Computed values

monoclinic Ni4Mo3WS16 in C2 by vdW-DF-cx -> density of states within about 0.4 eV of the Fermi level 0.603 states/eV per atom
orthorhombic Ba4CuPdSi6 in Fmm2 by PBEsol -> elastic Debye temperature 299.1 K